First-principles data

Q: What does DFT (r2SCAN) give for ScGe(111) surface (space group Cmcm) (terminated by Ge over Sc)?
A: The surface formation energy is 1.07 J/m².

Q: What does DFT (r2SCAN) give for BaFe<sub>2</sub>As<sub>2</sub>(101) surface (space group I4/mmm) (terminated by half a layer of Ba over Fe)?
A: The surface formation energy is 0.88 J/m².